Computed values

compound, space group, case, functional, result
GaAlN2, P3m1, +1% biaxial strain in the (10-10) plane, PET-MAD-S 1.6 (machine-learned potential), elastic strain energy 2.732 meV per atom; mean biaxial stress (tension positive) 3.923 GPa
TiPtPd2Si4, Pm, +2.25% shear strain between [010] and [001], PET-OMAD-S (machine-learned potential), elastic strain energy 1.759 meV per atom; τ_shear 1.676 GPa